* rhombohedral ordered LaTe0.75S0.25 [R-3m], neutral V_S, 32-atom supercell: HISS density of states within about 0.4 eV of the Fermi level 0.506 states/eV per atom
* TiTaWAl [F-43m], Sc substituting for Ti, 1 in 8: DFT-PBEsol density of states within about 0.4 eV of the Fermi level 0.551 states/eV per atom
* trigonal TaNb3W2C3 [P3m1]: r2SCAN+SOC density of states within about 0.4 eV of the Fermi level 0.362 states/eV per atom
* hexagonal Ba4SrInGa5 [P-6m2]: DFT (r2SCAN) density of states within about 0.4 eV of the Fermi level 0.558 states/eV per atom
* Co4Ni2Zn2C [P4/mmm]: DFT-PBEsol density of states within about 0.4 eV of the Fermi level 1.043 states/eV per atom, spin polarisation near the Fermi level -53.62 %, largest spin moment on one atom 1.538 μB
* hexagonal TiVZn6 [P-6m2]: DFT (r2SCAN) density of states within about 0.4 eV of the Fermi level 0.562 states/eV per atom
* tetragonal NbCoAl [I4mm]: hybrid DFT (HSE06) density of states within about 0.4 eV of the Fermi level 0.339 states/eV per atom, spin polarisation near the Fermi level -5.11 %, largest spin moment on one atom 1.782 μB
* trigonal HfZrNb2N4 [P3m1], neutral V_Hf, 32-atom supercell: BEEF-vdW density of states within about 0.4 eV of the Fermi level 0.325 states/eV per atom